Relaxed structures from a DFT study of the reaction Ti-O + H2S → Ti-SH + H-O of one molecule with one Ti-O bond in amorphous TiO2

They can include metastable forms, forms that only their symmetry keeps from distorting, and reference structures, such as a clean host or a free molecule. Many lattices were held, and may come from another functional. Learned potentials proposed many of the starting structures, and made any amorphous part.

A cell of the film after the gas was taken out (72 O and 36 Ti atoms), relaxed in r2SCAN+rVV10:
108
Lattice="10.6624 0.0997 0.0212 0.0999 10.5433 0.1123 0.0217 0.1179 11.0755" pbc="T T T"
Ti 7.043 3.588 0.11
O 2.228 4.666 0.128
O 7.486 5.654 0.29
O 0.29 9.082 0.352
Ti 9.114 6.465 0.548
O 3.199 9.164 0.488
Ti 5.101 8.817 0.877
O 9.748 1.126 0.998
Ti 9.87 2.902 1.021
O 10.289 5.168 1.014
Ti 9.381 9.911 1.312
O 5.641 3.855 1.5
Ti 1.643 8.632 1.582
Ti 1.368 5.027 1.721
O 9.1 7.866 1.741
O 8.163 3.486 1.847
Ti 4.841 5.586 1.846
O 1.503 6.9 1.869
O 0.806 3.138 1.991
O 5.979 9.856 2.029
O 4.515 7.509 2.251
O 3.303 5.04 2.592
O 0.304 9.188 2.882
Ti 6.765 3.463 3.025
O 2.708 9.373 2.982
O 8.644 9.997 3.064
O 6.26 5.57 3.176
O 4.199 0.99 3.318
O 6.89 1.676 3.413
Ti 5.757 0.151 3.514
O 9.68 2.027 3.513
O 9.203 6.074 3.583
Ti 9.452 8.084 3.605
O 1.663 1.273 3.691
O 1.158 4.818 3.695
Ti 0.601 2.834 3.89
Ti 3.73 8.104 3.92
O 4.322 3.433 4.321
Ti 8.702 0.772 4.367
O 7.754 7.889 4.359
Ti 1.311 10.084 4.383
Ti 3.079 4.743 4.537
O 5.138 9.004 4.47
O 7.535 4.014 4.622
Ti 7.429 5.961 4.588
Ti 3.429 1.766 4.774
O 3.786 6.465 4.918
Ti 10.335 5.588 5.047
O 10.605 7.54 5.021
O 2.221 8.62 5.194
O 7.104 10.33 5.151
O 10.264 10.365 5.159
O 2.099 3.167 5.324
O 10.176 3.723 5.263
Ti 6.797 8.659 5.82
O 2.146 0.545 5.906
O 4.759 1.074 5.865
O 6.236 6.686 5.897
O 1.364 5.541 6.086
O 8.754 5.635 6.069
O 8.433 1.635 6.166
Ti 8.396 3.625 6.387
Ti 1.31 7.573 6.533
O 3.852 4.462 6.849
Ti 4.621 7.003 6.931
O 8.321 8.867 6.871
O 5.253 8.756 7.036
O 6.785 3.874 7.123
Ti 2.093 4.132 7.212
O 2.886 7.179 7.348
Ti 5.09 0.32 7.456
Ti 8.692 0.254 7.587
Ti 1.577 0.45 7.619
O 1.208 9.174 7.625
O 10.425 1.132 7.819
O 10.595 7.187 7.771
O 9.582 3.77 7.858
O 1.938 2.461 8.167
Ti 5.271 3.727 8.186
Ti 8.975 7.743 8.288
O 6.892 10.438 8.264
O 5.275 1.971 8.373
O 3.563 10.595 8.358
O 4.795 6.352 8.671
O 7.426 6.849 8.669
O 1.734 5.001 8.755
O 9.564 9.453 8.877
O 8.353 1.405 9.054
Ti 9.861 2.566 9.095
O 3.847 4.032 9.444
Ti 0.66 8.661 9.523
O 6.309 4.424 9.658
O 1.553 10.368 9.706
Ti 3.085 5.949 9.766
O 1.999 7.445 9.933
Ti 2.292 3.196 10.017
Ti 6.281 6.411 9.97
Ti 6.867 0.517 10.06
O 9.738 7.355 10.13
Ti 3.332 10.658 10.279
O 0.468 2.8 10.42
O 8.816 3.42 10.54
O 5.215 10.305 10.455
O 3.054 1.761 10.816
O 6.585 1.982 11.034
O 6.241 7.966 10.969
O 4.502 6.083 11.134
O 8.06 10.049 11.175

A cell of the film with the gas or its products, at a minimum along the reaction's path (2 H, 72 O, 1 S and 36 Ti atoms), relaxed in r2SCAN+rVV10:
111
Lattice="10.7919 -0.0655 -0.2693 -0.0672 10.9667 -0.2822 -0.2748 -0.2858 10.7165" pbc="T T T"
O 9.589 9.591 -0.275
O 10.767 1.454 -0.202
O 7.015 10.387 -0.073
O 1.222 6.637 0.032
Ti 3.142 9.964 -0.034
O 1.489 10.522 0.05
O 8.497 5.643 0.109
O 2.695 2.611 0.225
Ti 7.167 3.098 0.337
Ti 4.164 3.694 0.342
Ti 6.585 6.65 0.263
O 6.051 4.836 0.35
Ti 10.648 10.789 0.546
O 4.137 0.53 0.681
Ti 1.028 2.944 0.772
O 5.499 7.828 1.093
O 6.52 1.587 1.15
O 3.323 6.432 1.203
O 10.443 6.048 1.463
O 9.183 0.721 1.723
O 3.274 9.307 1.695
O 8.163 3.546 1.801
O 1.802 4.39 1.932
O 7.667 6.976 1.884
Ti 8.832 5.382 1.99
Ti 1.616 6.317 1.963
Ti 7.407 0.013 2.06
O 4.611 3.608 2.156
O 0.505 2.354 2.5
O 0.431 10.178 2.487
O 5.806 10.258 2.516
Ti 4.969 8.715 2.581
Ti 9.249 2.196 2.997
O 1.536 7.808 3.032
O 8.298 9.619 2.966
O 9.972 4.042 3.145
Ti 2.219 9.648 3.32
O 7.504 1.401 3.361
Ti 1.17 3.859 3.62
Ti 7.893 7.735 3.641
Ti 10.039 9.945 3.716
O 8.47 5.883 3.829
O 9.898 8.046 3.825
Ti 4.547 3.83 3.899
O 1.082 5.676 3.942
O 5.962 7.691 3.93
O 3.977 5.676 4.015
O 2.824 0.361 4.122
O 10.163 0.959 4.133
O 3.725 8.723 4.097
O 2.757 3.179 4.403
O 4.974 2.018 4.606
O 6.144 4.255 4.84
Ti 0.733 7.39 4.828
O 1.044 9.483 4.833
O 8.694 2.767 4.938
Ti 9.524 4.688 4.939
Ti 4.229 7.079 5.045
Ti 6.763 1.723 5.063
Ti 3.057 1.528 5.435
O 8.011 8.16 5.516
O 0.338 3.574 5.551
O 10.366 6.232 5.677
O 2.428 7.196 5.68
O 9.679 10.313 5.69
O 7.041 0.093 5.786
Ti 10.411 1.919 5.777
O 1.333 1.097 6.281
O 8.368 4.98 6.275
Ti 7.998 9.768 6.435
Ti 6.453 4.665 6.605
O 4.721 5.793 6.566
O 4.167 0.723 6.727
O 6.453 2.567 6.769
Ti 0.745 10.288 6.867
Ti 9.04 6.841 6.979
O 4.293 8.2 6.956
O 0.567 8.327 7.048
O 3.362 3.074 7.098
O 6.995 6.504 7.243
O 9.71 2.141 7.443
O 2.546 9.87 7.39
Ti 2.265 7.917 7.516
Ti 4.52 10.096 7.514
O 6.357 9.187 7.667
Ti 5.017 2.203 7.837
Ti 3.607 4.745 7.81
O 8.818 8.494 7.801
O 2.323 6.098 8.076
Ti 5.668 7.404 8.074
O 5.301 4.111 8.184
O 8.271 -0.175 8.458
O 5.662 0.584 8.547
O 9.795 6.195 8.47
O 0.106 0 8.566
S 7.941 4.075 8.558
H 7.807 5.398 8.666
Ti 9.446 1.13 8.91
H 6.848 4.024 9.338
Ti 7.878 9.195 9.329
O 4.365 9.728 9.299
O 4.733 6.531 9.396
O 2.494 8.133 9.505
O 7.014 7.55 9.628
O 3.172 4.51 9.739
O 8.017 1.958 9.965
O 5.004 2.337 9.986
Ti 2.77 6.385 10.128
Ti 10.03 5.48 10.173
Ti 5.352 0.346 10.435
O -0.162 3.858 10.431

A cell of the film with the gas or its products, at a minimum along the reaction's path (2 H, 72 O, 1 S and 36 Ti atoms), relaxed in r2SCAN+rVV10:
111
Lattice="10.7919 -0.0655 -0.2693 -0.0672 10.9667 -0.2822 -0.2748 -0.2858 10.7165" pbc="T T T"
O 9.647 9.638 -0.278
O 7.046 10.405 -0.092
Ti 3.19 9.943 -0.037
O 0.108 1.527 0.082
O 8.516 5.59 0.131
O 1.215 6.723 0.067
O 1.531 10.475 0.06
Ti 7.294 3.175 0.204
O 2.73 2.688 0.287
Ti 4.244 3.744 0.315
Ti 6.584 6.664 0.312
O 6.036 4.869 0.378
O 4.151 0.543 0.631
Ti 1.062 3.001 0.813
Ti -0.075 10.885 0.837
O 6.588 1.637 1.051
O 5.513 7.85 1.136
O 3.323 6.435 1.19
O 10.446 6.086 1.516
O 9.215 0.733 1.729
O 3.301 9.319 1.71
O 8.204 3.544 1.763
O 7.69 6.976 1.898
Ti 7.427 0.068 2.014
O 1.775 4.447 1.998
Ti 8.843 5.378 2.019
Ti 1.628 6.361 1.997
O 4.594 3.605 2.148
O 0.501 2.397 2.532
O 0.449 10.18 2.498
O 5.835 10.311 2.502
Ti 4.997 8.77 2.607
Ti 9.249 2.217 2.999
O 8.309 9.628 2.969
O 1.553 7.817 3.093
O 9.945 4.061 3.194
O 7.491 1.446 3.324
Ti 2.24 9.638 3.342
Ti 1.147 3.909 3.68
Ti 7.902 7.755 3.657
Ti 10.039 9.966 3.71
Ti 4.516 3.871 3.867
O 3.947 5.748 3.861
O 8.454 5.889 3.858
O 5.981 7.715 3.934
O 9.901 8.057 3.864
O 1.028 5.706 4.037
O 2.808 0.383 4.097
O 10.148 0.962 4.148
O 3.757 8.767 4.126
O 2.743 3.23 4.447
O 4.946 2.033 4.563
O 6.142 4.285 4.741
O 1.048 9.511 4.843
Ti 0.696 7.415 4.931
Ti 6.736 1.698 5.027
O 8.676 2.754 4.962
Ti 9.464 4.686 4.982
Ti 4.23 7.047 5.005
Ti 3.074 1.535 5.408
O 7.994 8.13 5.547
O 0.306 3.586 5.595
O 2.456 7.21 5.663
O 9.69 10.305 5.707
O 7.057 0.088 5.774
Ti 10.409 1.916 5.796
O 10.273 6.235 5.765
O 1.329 1.095 6.269
O 8.253 4.949 6.3
O 4.539 5.582 6.365
Ti 8.02 9.762 6.439
Ti 6.342 4.636 6.528
O 4.193 0.705 6.686
O 6.354 2.592 6.686
Ti 0.8 10.28 6.836
Ti 8.895 6.771 7.018
O 4.336 8.127 7.004
O 0.625 8.316 6.99
O 3.291 2.986 7.15
O 6.817 6.462 7.265
O 2.596 9.863 7.363
O 9.745 2.165 7.487
Ti 2.325 7.903 7.507
Ti 4.555 10.083 7.492
Ti 3.534 4.707 7.744
O 6.397 9.231 7.664
Ti 4.968 2.198 7.829
O 8.814 8.448 7.817
O 2.294 6.09 8.069
O 5.233 4.138 8.155
Ti 5.716 7.504 8.23
O 8.337 -0.18 8.455
O 5.668 0.595 8.521
O 9.625 6.093 8.521
O 0.181 -0.034 8.568
H 8.908 3.892 8.598
S 7.57 3.945 8.681
Ti 9.566 1.089 8.921
H 7.513 5.262 8.871
Ti 7.946 9.239 9.343
O 4.426 9.699 9.283
O 4.738 6.57 9.458
O 2.522 8.135 9.482
O 3.171 4.53 9.728
O 7.058 7.58 9.69
O 5.03 2.361 9.937
O 8.22 1.915 10.018
Ti 2.772 6.378 10.124
Ti 10.055 5.532 10.235
Ti 5.379 0.381 10.413
O -0.152 3.905 10.448

A cell of the film with the gas or its products, at a minimum along the reaction's path (2 H, 72 O, 1 S and 36 Ti atoms), relaxed in r2SCAN+rVV10:
111
Lattice="10.7919 -0.0655 -0.2693 -0.0672 10.9667 -0.2822 -0.2748 -0.2858 10.7165" pbc="T T T"
O 9.559 9.589 -0.3
Ti 3.152 9.92 -0.053
O 7.002 10.382 -0.09
O 1.159 6.583 0.012
O 0.085 1.458 0.077
Ti 7.31 3.115 0.125
O 6.05 4.909 0.14
O 1.486 10.419 0.057
O 8.5 5.913 0.172
O 2.771 2.61 0.271
Ti 6.636 6.712 0.304
Ti 4.199 3.709 0.362
Ti 10.65 10.75 0.536
O 4.128 0.503 0.642
Ti 1.078 2.912 0.806
O 5.451 7.863 1.038
O 6.531 1.606 1.087
O 3.277 6.485 1.191
O 10.454 5.933 1.475
O 8.224 3.598 1.639
O 9.19 0.701 1.738
O 3.28 9.314 1.696
Ti 7.374 0.093 2.007
O 1.863 4.38 1.972
Ti 8.818 5.393 2.025
Ti 1.573 6.299 1.97
O 7.554 6.941 1.992
O 4.705 3.694 2.156
O 0.519 2.359 2.529
O 0.431 10.168 2.482
O 5.821 10.27 2.503
Ti 4.978 8.73 2.569
Ti 9.253 2.183 3.006
O 1.516 7.798 3.03
O 8.284 9.619 2.992
O 9.944 4.009 3.173
O 7.483 1.474 3.332
Ti 2.213 9.635 3.305
Ti 1.18 3.852 3.633
Ti 7.917 7.768 3.686
Ti 10.02 9.952 3.696
O 9.892 8.049 3.834
Ti 4.58 3.862 3.91
O 8.506 5.883 3.862
O 1.045 5.669 3.959
O 3.998 5.668 4.037
O 5.922 7.72 3.959
O 2.862 0.35 4.127
O 10.169 0.959 4.132
O 3.708 8.721 4.075
O 2.784 3.183 4.4
O 5.006 2.047 4.62
O 1.046 9.491 4.819
O 6.19 4.287 4.867
Ti 0.736 7.391 4.854
O 8.706 2.742 4.967
Ti 9.56 4.689 4.952
Ti 4.274 7.112 5.026
Ti 6.806 1.756 5.074
Ti 3.102 1.533 5.406
O 7.975 8.137 5.529
O 0.362 3.571 5.562
O 10.363 6.234 5.7
O 2.439 7.187 5.657
O 9.686 10.298 5.68
O 7.067 0.128 5.783
Ti 10.438 1.917 5.785
O 1.362 1.103 6.271
O 8.41 4.904 6.325
Ti 8.008 9.77 6.426
Ti 6.568 4.637 6.617
O 4.802 5.819 6.576
O 4.168 0.777 6.77
O 6.451 2.624 6.794
Ti 0.785 10.278 6.817
O 4.308 8.214 6.879
Ti 9.032 6.793 7.03
O 0.592 8.32 7
O 3.51 3.192 7.133
O 7.059 6.433 7.322
O 2.567 9.856 7.333
O 9.783 2.101 7.465
Ti 2.281 7.915 7.48
Ti 4.55 10.101 7.494
O 6.359 9.182 7.616
O 8.809 8.46 7.805
Ti 5.042 2.215 7.884
Ti 3.631 4.895 7.85
O 2.231 6.055 8.017
Ti 5.652 7.376 8.005
O 5.416 4.201 8.331
O 8.305 -0.209 8.409
O 5.705 0.579 8.534
O 9.834 6.172 8.473
O 0.162 -0.082 8.566
Ti 9.55 1.046 8.899
S 8.035 3.958 8.867
H 7.548 5.199 8.886
O 4.578 6.512 9.189
H 5.638 4.446 9.298
Ti 7.854 9.198 9.299
O 4.362 9.713 9.25
O 2.462 8.113 9.466
O 6.896 7.589 9.609
O 3.167 4.515 9.756
O 8.155 1.717 10.038
O 5.028 2.346 9.953
Ti 9.942 5.378 10.135
Ti 2.658 6.366 10.136
Ti 5.357 0.355 10.423
O -0.104 3.791 10.489

A cell of the film after the reaction (2 H, 72 O, 1 S and 36 Ti atoms), relaxed in r2SCAN+rVV10:
111
Lattice="10.7919 -0.0655 -0.2693 -0.0672 10.9667 -0.2822 -0.2748 -0.2858 10.7165" pbc="T T T"
O 9.566 9.619 -0.324
Ti 3.153 9.913 -0.064
O 7.005 10.391 -0.093
O 1.145 6.56 -0.017
O 0.113 1.452 0.065
Ti 7.34 3.072 0.086
O 6.046 4.886 0.086
O 8.446 5.914 0.108
O 1.486 10.401 0.054
Ti 6.606 6.716 0.241
O 2.769 2.624 0.259
Ti 4.217 3.702 0.359
Ti 10.658 10.76 0.538
O 4.12 0.502 0.625
Ti 1.072 2.941 0.778
O 5.453 7.869 1.034
O 6.53 1.615 1.068
O 3.256 6.515 1.182
O 10.413 5.952 1.433
O 8.234 3.596 1.597
O 9.19 0.71 1.728
O 3.284 9.321 1.69
O 1.847 4.399 1.938
Ti 1.545 6.31 1.935
Ti 7.371 0.098 2.006
Ti 8.795 5.397 1.988
O 7.543 6.942 1.955
O 4.718 3.716 2.152
O 0.526 2.372 2.501
O 0.432 10.176 2.479
O 5.816 10.281 2.494
Ti 4.978 8.735 2.558
Ti 9.249 2.192 2.987
O 1.507 7.808 3.005
O 8.28 9.626 2.973
O 9.938 4.015 3.148
O 7.479 1.493 3.321
Ti 2.214 9.634 3.291
Ti 1.187 3.856 3.608
Ti 7.908 7.76 3.652
Ti 10.013 9.945 3.688
O 8.493 5.881 3.832
O 9.89 8.05 3.805
Ti 4.61 3.873 3.917
O 1.04 5.675 3.925
O 5.928 7.728 3.949
O 2.872 0.35 4.113
O 10.179 0.968 4.106
O 4.016 5.669 4.051
O 3.707 8.717 4.068
O 2.795 3.188 4.371
O 5.012 2.048 4.633
Ti 0.737 7.39 4.829
O 1.049 9.487 4.807
O 6.196 4.263 4.902
Ti 9.554 4.693 4.926
O 8.716 2.749 4.963
Ti 4.274 7.12 5.028
Ti 6.829 1.799 5.08
Ti 3.134 1.539 5.379
O 0.372 3.574 5.533
O 7.982 8.14 5.504
O 2.438 7.179 5.643
Ti 10.475 1.907 5.745
O 10.361 6.238 5.664
O 9.694 10.299 5.657
O 7.094 0.162 5.77
O 1.374 1.094 6.253
O 8.422 4.913 6.311
Ti 8.003 9.766 6.401
O 4.813 5.829 6.602
Ti 6.575 4.678 6.682
O 4.174 0.774 6.763
O 6.491 2.63 6.835
Ti 0.795 10.263 6.789
O 4.299 8.206 6.881
Ti 9.038 6.801 7.01
O 0.591 8.315 6.977
O 3.513 3.187 7.104
O 7.074 6.452 7.331
O 2.568 9.851 7.312
O 9.834 2.054 7.45
Ti 2.279 7.906 7.468
Ti 4.552 10.1 7.48
O 6.356 9.188 7.576
Ti 3.633 4.869 7.847
O 8.807 8.47 7.785
Ti 5.053 2.21 7.876
O 2.249 6.055 8.01
Ti 5.652 7.38 8.008
H 8.648 3.159 8.066
O 5.394 4.197 8.348
O 8.305 -0.205 8.385
O 9.896 6.209 8.432
O 5.712 0.57 8.524
O 0.174 -0.129 8.564
S 8.012 4.062 8.827
Ti 9.596 0.99 8.891
O 4.62 6.529 9.238
O 4.365 9.707 9.239
H 5.616 4.439 9.34
Ti 7.859 9.218 9.282
O 2.459 8.112 9.45
O 6.897 7.626 9.594
O 3.171 4.517 9.754
O 5.028 2.328 9.934
O 8.188 1.683 10.035
Ti 9.886 5.384 10.074
Ti 2.64 6.363 10.125
Ti 5.352 0.348 10.411
O -0.152 3.793 10.454

A cell of the film with the gas or its products, at a minimum along the reaction's path (2 H, 72 O, 1 S and 36 Ti atoms), relaxed in r2SCAN+rVV10:
111
Lattice="10.7919 -0.0655 -0.2693 -0.0672 10.9667 -0.2822 -0.2748 -0.2858 10.7165" pbc="T T T"
O 9.604 9.601 -0.27
O 10.695 1.479 -0.139
O 7.008 10.405 -0.079
O 8.365 5.292 -0.035
O 1.158 6.619 0.045
Ti 3.148 10.051 0.003
O 1.506 10.645 0.131
Ti 7.215 3.317 0.181
Ti 6.506 6.654 0.247
O 2.697 2.581 0.261
Ti 4.17 3.666 0.406
O 5.931 4.868 0.436
Ti 10.629 10.798 0.59
O 4.205 0.568 0.733
Ti 1.056 2.926 0.839
O 6.625 1.659 1.049
O 5.418 7.841 1.035
O 3.211 6.573 1.317
O 10.33 6.011 1.371
O 9.154 0.729 1.744
O 7.665 6.961 1.747
O 3.235 9.343 1.713
O 8.167 3.483 1.767
Ti 8.756 5.328 1.926
Ti 7.353 0.095 2.031
O 1.796 4.401 2.015
Ti 1.514 6.319 2.006
O 4.541 3.545 2.201
O 0.393 10.175 2.524
O 5.799 10.248 2.5
O 0.469 2.367 2.582
Ti 4.936 8.713 2.559
O 8.282 9.606 2.944
Ti 9.196 2.222 2.99
O 1.446 7.807 3.08
O 9.909 4.059 3.16
Ti 2.155 9.601 3.335
O 7.454 1.442 3.374
Ti 7.854 7.745 3.59
Ti 1.108 3.871 3.69
O 8.504 5.936 3.691
Ti 9.983 9.938 3.748
O 5.956 7.655 3.828
Ti 4.415 3.831 3.925
O 9.845 8.055 3.917
O 0.947 5.701 3.985
O 3.854 5.674 4.046
O 2.833 0.306 4.14
O 10.077 0.947 4.149
O 3.703 8.686 4.088
O 2.673 3.153 4.508
O 4.914 2.011 4.65
O 5.987 4.282 4.763
Ti 9.42 4.689 4.923
Ti 0.647 7.385 4.936
O 1.012 9.481 4.868
O 8.642 2.828 4.979
Ti 6.717 1.738 5.074
Ti 4.14 7.081 5.062
Ti 3.081 1.467 5.424
O 7.872 8.172 5.501
O 0.283 3.592 5.558
Ti 10.451 1.885 5.734
O 2.392 7.176 5.717
O 9.644 10.286 5.715
O 6.998 0.132 5.819
O 10.27 6.199 5.772
O 7.981 5.318 5.855
O 1.329 1.079 6.291
Ti 7.947 9.753 6.429
Ti 6.376 4.728 6.497
O 4.766 5.853 6.602
O 6.523 2.702 6.725
O 4.154 0.793 6.795
Ti 0.723 10.262 6.895
O 4.278 8.23 6.964
O 0.577 8.302 7.045
Ti 8.928 6.844 7.051
O 9.831 1.928 7.419
O 3.531 3.22 7.363
O 2.529 9.881 7.386
O 7.037 6.415 7.529
Ti 4.515 10.148 7.527
Ti 2.287 7.934 7.555
O 6.336 9.211 7.684
O 8.777 8.533 7.762
Ti 5.121 2.317 7.918
H 8.144 3.141 7.88
S 9.018 4.145 8.006
Ti 3.814 4.887 8.092
O 2.393 6.123 8.136
Ti 5.677 7.429 8.098
O 5.613 4.193 8.301
H 8.02 4.955 8.395
O 8.239 -0.166 8.523
O 5.707 0.633 8.544
O 0.104 -0.111 8.65
O 9.76 6.417 8.617
Ti 9.472 1.06 8.947
O 4.698 6.504 9.35
O 4.333 9.807 9.296
Ti 7.871 9.208 9.368
O 2.469 8.192 9.559
O 7.985 2.212 9.74
O 6.966 7.612 9.689
O 3.174 4.58 9.913
O 5.019 2.391 9.983
Ti 9.95 5.369 10.124
Ti 2.645 6.457 10.234
Ti 5.394 0.421 10.43
O 0.011 3.846 10.471

A cell of the film with the gas or its products, at a minimum along the reaction's path (2 H, 72 O, 1 S and 36 Ti atoms), relaxed in r2SCAN+rVV10:
111
Lattice="10.7919 -0.0655 -0.2693 -0.0672 10.9667 -0.2822 -0.2748 -0.2858 10.7165" pbc="T T T"
O 9.798 9.579 -0.267
O 10.566 1.522 -0.211
Ti 3.339 6.913 -0.17
O 10.563 4.115 -0.059
O 7.063 10.291 -0.099
O 8.259 5.413 -0.023
Ti 7.168 3.474 0.088
Ti 6.551 6.594 0.104
Ti 3.197 10.193 0.05
O 2.524 2.68 0.189
O 1.322 6.611 0.207
O 1.597 10.893 0.187
Ti 4.067 3.571 0.393
O 5.897 4.832 0.411
Ti 10.659 10.866 0.615
O 6.91 1.729 0.692
O 5.102 7.641 0.721
O 4.444 0.565 0.82
Ti 0.858 2.976 0.882
O 10.225 6.249 1.501
O 9.13 0.715 1.694
O 8.017 3.591 1.741
O 3.217 6.682 1.714
O 7.469 7.016 1.728
O 3.196 9.369 1.719
Ti 7.341 10.82 1.681
Ti 8.67 5.408 1.941
O 1.699 4.415 2.081
Ti 1.466 6.337 2.143
O 4.469 3.545 2.199
O 5.96 9.678 2.421
Ti 4.818 8.335 2.487
O 0.427 10.23 2.546
O 0.35 2.345 2.588
O 8.415 9.586 2.716
Ti 9.004 2.234 2.89
O 9.795 4.097 3.093
O 7.234 1.326 3.183
O 1.325 7.84 3.197
Ti 2.198 9.579 3.336
Ti 7.771 7.845 3.547
Ti 1.003 3.865 3.719
O 8.28 5.935 3.795
O 5.68 7.274 3.777
Ti 10.003 9.952 3.752
Ti 4.372 3.806 3.943
O 9.692 8.084 3.997
O 9.876 0.934 4.109
O 0.825 5.695 4.082
O 3.65 8.607 4.072
O 2.839 0.257 4.222
O 3.652 5.531 4.216
O 2.569 3.111 4.499
O 4.832 2.056 4.657
O 8.417 2.833 4.725
O 5.997 4.302 4.803
Ti 6.701 1.845 4.948
Ti 9.329 4.726 4.897
O 0.942 9.495 4.906
Ti 0.59 7.422 5.005
Ti 4.134 6.987 5.071
O 7.405 8.601 5.135
Ti 3.01 1.486 5.447
O 0.08 3.548 5.518
Ti 10.309 1.798 5.705
O 10.061 6.298 5.727
O 9.617 10.343 5.719
O 7.04 0.292 5.778
O 2.313 7.21 5.76
O 1.225 1.115 6.246
Ti 7.831 9.855 6.363
O 8.381 4.67 6.51
Ti 6.462 4.647 6.552
O 4.831 5.897 6.643
O 6.493 2.672 6.702
O 4.092 0.858 6.844
Ti 0.717 10.221 6.845
O 4.228 8.239 6.962
O 0.563 8.299 7.149
O 7.128 6.45 7.196
O 9.516 2.006 7.312
Ti 9.071 6.501 7.349
O 2.499 9.902 7.327
O 3.55 3.305 7.416
O 8.762 8.396 7.425
O 6.297 9.208 7.51
Ti 4.517 10.182 7.481
Ti 2.311 7.944 7.6
Ti 5.118 2.322 7.912
Ti 5.725 7.411 7.906
H 10.065 3.751 8.033
Ti 3.843 4.957 8.18
O 2.5 6.192 8.163
O 5.72 4.207 8.301
O 8.251 10.62 8.325
S 0.05 4.914 8.366
O 5.807 0.632 8.464
H 8.004 3.078 8.53
O 0.143 0.033 8.58
Ti 9.482 0.998 8.835
O 4.791 6.453 9.235
O 9.318 6.951 9.19
Ti 8.253 8.854 9.215
O 4.26 9.933 9.226
O 7.993 2.546 9.344
O 6.894 7.607 9.533
O 2.564 8.211 9.712
O 4.93 2.382 9.914
O 3.23 4.727 10.081
Ti 5.559 0.369 10.345
Ti 10.088 5.646 10.275

A cell of the film with the gas or its products, at a minimum along the reaction's path (2 H, 72 O, 1 S and 36 Ti atoms), relaxed in r2SCAN+rVV10:
111
Lattice="10.7919 -0.0655 -0.2693 -0.0672 10.9667 -0.2822 -0.2748 -0.2858 10.7165" pbc="T T T"
O 10.588 3.86 -0.301
O 9.583 9.454 -0.284
O 10.537 1.375 -0.182
O 6.973 10.331 -0.111
O 8.259 5.245 0.043
O 1.217 6.537 0.027
Ti 3.114 10.1 0.034
O 1.463 10.669 0.126
O 2.551 2.589 0.17
Ti 7.159 3.403 0.156
Ti 6.524 6.589 0.225
Ti 4.047 3.593 0.402
O 5.849 4.84 0.437
Ti 10.544 10.715 0.554
O 4.201 0.598 0.782
Ti 0.884 2.814 0.828
O 6.701 1.645 0.923
O 5.369 7.764 0.97
O 10.286 6.04 1.379
O 3.22 6.491 1.386
O 9.115 0.643 1.737
O 3.187 9.333 1.715
O 8.072 3.479 1.794
O 7.615 6.914 1.797
Ti 7.341 -0.034 2.016
O 1.681 4.314 1.954
Ti 8.718 5.308 1.964
Ti 1.486 6.24 1.969
O 4.457 3.535 2.217
Ti 4.865 8.588 2.526
O 0.363 10.15 2.521
O 5.777 10.09 2.472
O 0.37 2.287 2.585
O 8.257 9.567 2.876
Ti 9.089 2.199 2.952
O 1.395 7.788 2.98
O 9.847 4.06 3.146
O 7.323 1.353 3.283
Ti 2.133 9.614 3.346
Ti 7.774 7.699 3.635
Ti 1.033 3.798 3.653
Ti 9.935 9.901 3.72
O 5.794 7.503 3.807
O 9.764 7.985 3.844
O 0.981 5.65 3.918
O 8.29 5.832 3.865
Ti 4.421 3.797 3.956
O 3.618 8.634 4.079
O 2.797 0.289 4.193
O 9.969 0.871 4.155
O 3.791 5.596 4.164
O 2.62 3.124 4.473
O 4.873 2.019 4.666
Ti 0.661 7.346 4.71
O 8.54 2.73 4.8
O 6.043 4.26 4.827
O 0.961 9.382 4.873
Ti 6.726 1.743 5.026
Ti 9.331 4.689 4.991
Ti 4.115 7.05 5.082
O 7.602 8.386 5.337
Ti 3.038 1.495 5.454
O 0.168 3.56 5.508
Ti 10.321 1.86 5.723
O 10.199 6.309 5.66
O 9.656 10.209 5.733
O 7.029 0.168 5.807
O 2.284 7.218 5.769
O 1.26 1.111 6.271
Ti 7.919 9.764 6.421
O 8.333 4.58 6.455
Ti 6.504 4.568 6.576
O 4.858 5.906 6.64
O 6.512 2.603 6.748
O 4.122 0.813 6.834
Ti 0.697 10.353 6.919
O 4.279 8.245 6.956
O 9.534 2.081 7.315
O 3.567 3.252 7.26
O 7.086 6.297 7.443
Ti 9.932 7.033 7.372
O 2.519 9.897 7.363
O 0.547 8.298 7.462
Ti 4.521 10.166 7.537
Ti 2.391 7.974 7.599
O 8.79 8.464 7.681
O 6.34 9.182 7.701
H 10.007 4.109 7.762
Ti 5.126 2.272 7.915
Ti 5.687 7.364 8.028
Ti 3.866 4.866 8.068
H 7.819 6.233 8.136
O 2.564 6.225 8.164
O 5.634 4.154 8.312
S 0.354 4.86 8.254
O 5.742 0.61 8.542
O 8.255 -0.169 8.571
O 0.098 0.134 8.551
Ti 9.251 1.274 8.918
O 9.141 6.391 8.927
O 4.746 6.468 9.33
Ti 7.851 9.158 9.337
O 4.261 9.869 9.286
O 7.887 2.419 9.555
O 6.925 7.554 9.611
O 2.521 8.188 9.643
O 3.189 4.576 9.895
O 4.925 2.371 9.963
Ti 9.993 5.347 10.139
Ti 2.788 6.463 10.298
Ti 5.379 0.435 10.435
